DFT results

amorphous InGaZnO4, O atom (neighbours Ga at 1.90 Å (which has 4 O), In at 2.18 Å (5 O), In at 2.23 Å (6 O), In at 2.56 Å (6 O)), defect-free, quenched sample 5, 1 eV broadening, energy scale calibrated to ZnO's measured peak | LAK with a full core hole on r²SCAN geometries (remark: not checked against measurements; a learned potential made the glass) | absolute height of the 1st of 2 peaks in the oxygen K-edge absorption spectrum 1.29 Mb | cross section at the 2nd of 2 maxima in the O K-edge NEXAFS 0.67 Mb